First-principles data

Calculations on orthorhombic ordered Mg$_{0.2}$Cd$_{0.2}$Zn$_{0.6}$Te (Imm2, no. 44) with HSE06 yield a formation energy of -0.69 eV per atom.
With PBEsol, we obtain for Mg3S2Se (Immm) a formation energy of -1.41 eV per atom.
Calculations on cubic NaTl$_2$AlF$_6$ (Fm$\bar{3}$m, no. 225) with r²SCAN yield a formation energy of -2.99 eV per atom.
With r²SCAN, we obtain for orthorhombic ordered In$_{0.2}$Al$_{0.8}$As$_{0.2}$Sb$_{0.4}$P$_{0.4}$ (Imm2, no. 44) a formation energy of -0.43 eV per atom.
Calculations on a 2D form of monoclinic ZrPtSSe$_3$ (Cm, no. 8) (1 ML) with MS-PBEl (remark: doubtful: it includes the strain energy of another functional's geometry) yield a formation energy of -0.83 eV per atom.
Calculations on Ba4Rh2AuZn (P-6m2) with LDA (remark: doubtful: it includes the strain energy of another functional's geometry) yield a formation energy of -0.24 eV per atom.
Calculations on Hf2Pt2AlSb (I-42d) with N12 yield a formation energy of -0.90 eV per atom.
Calculations on scheelite-type BaWO$_4$ (I4$_1$/a, no. 88) with LDA (remark: doubtful: it includes the strain energy of another functional's geometry) yield a formation energy of -2.92 eV per atom. In experiments on it, the formation enthalpy is -1703 kJ/mol (298 K).
With PBEsol, we obtain for Ag2PdO2 (C2/m) a formation energy of -0.20 eV per atom.
Calculations on orthorhombic ordered Zr$_{0.5}$Ti$_{0.5}$O$_2$ (Pmn2$_1$, no. 31) with PBEsol yield a formation energy of -3.23 eV per atom. Measurements on ZrTiO4 (Pbcn) find a formation enthalpy of -2024.1 kJ/mol (298 K).
Calculations on hexagonal Mn$_6$Ge$_2$P (P$\bar{6}$2m, no. 189) with HSE06 (remark: doubtful: it includes the strain energy of another functional's geometry) yield a formation energy of -0.04 eV per atom.
Calculations on PbBiAsO5 (P-1) with HSE06 yield a formation energy of -1.30 eV per atom.
With LDA, we obtain for orthorhombic AgAsSe (Pnma, no. 62) (remark: doubtful: it includes the strain energy of another functional's geometry) a formation energy of 0.08 eV per atom.
With r²SCAN, we obtain for monoclinic Sc$_3$Ga$_4$AlAs$_8$ (Pm, no. 6) a formation energy of -0.65 eV per atom.
With GAM, we obtain for tetragonal In$_6$GaBi (P4/mmm, no. 123) (remark: doubtful: it includes the strain energy of another functional's geometry) a formation energy of 0.01 eV per atom.
Calculations on a sheet of Hf2ZrV2Se10 (C2/m) (1 layer) with LDA (remark: doubtful: it includes the strain energy of another functional's geometry) yield a formation energy of -0.99 eV per atom.
With LDA, we obtain for rhombohedral BaPdAg$_2$ (R$\bar{3}$m, no. 166) (remark: doubtful: it includes the strain energy of another functional's geometry) a formation energy of -0.21 eV per atom.
With rVV10, we obtain for a 2D form of monoclinic ZrMoTe$_4$ (Cm, no. 8) (1 ML) a formation energy of -0.27 eV per atom.
Calculations on tetragonal Ba$_2$IrZnN (P4/mmm, no. 123) with r²SCAN (remark: doubtful: two programs disagree under PBEsol) yield a formation energy of -0.51 eV per atom.
With BEEF-vdW, we obtain for BaMg2Sn2 (P4/nmm) (remark: doubtful: it includes the strain energy of another functional's geometry) a formation energy of -0.47 eV per atom.
With SevenNet-0+D3(BJ) (machine-learned potential), we obtain for β-Zn$_3$As$_2$O$_6$ a formation energy of -1.38 eV per atom.
With r²SCAN, we obtain for Sc2AsSb (P4/mmm) a formation energy of -1.31 eV per atom.
Calculations on orthorhombic Cs$_2$GeF$_2$Br$_2$Cl$_2$ (Fmmm, no. 69) with PET-MAD-S 1.6 (machine-learned potential) yield a formation energy of -2.00 eV per atom.
With HSE06, we obtain for SrMgPdAg (R3m) (remark: doubtful: it includes the strain energy of another functional's geometry) a formation energy of -0.49 eV per atom.
With r²SCAN, we obtain for orthorhombic ScAu$_2$Si (Cmcm, no. 63) a formation energy of -0.61 eV per atom.
With PBEsol, we obtain for monoclinic TiMo$_8$ (C2/m, no. 12) a formation energy of -0.09 eV per atom.
With r²SCAN+D3(BJ), we obtain for a 2D form of monoclinic Pd$_2$GeO$_6$ (C2/m, no. 12) (1 ML) a formation energy of -0.80 eV per atom.
Calculations on rhombohedral Te$_4$O$_9$ (R$\bar{3}$, no. 148) with SevenNet-l3i5+D3(BJ) (machine-learned potential) yield a formation energy of -1.04 eV per atom.
Calculations on tetragonal MnFeGa (I4mm, no. 107) with r²SCAN (remark: doubtful: it relaxed to a cell whose proportions differ from the given one's by over 8%) yield a formation energy of -0.07 eV per atom.
Calculations on hexagonal YTaN$_2$ (P6$_3$/mmc, no. 194) with PBEsol yield a formation energy of -1.63 eV per atom.
With HSE06, we obtain for orthorhombic Ti$_4$CdAg (Pmmn, no. 59) (remark: doubtful: it includes the strain energy of another functional's geometry) a formation energy of -0.05 eV per atom.
With r²SCAN, we obtain for TaNb2Ge6 (C222) a formation energy of -0.29 eV per atom.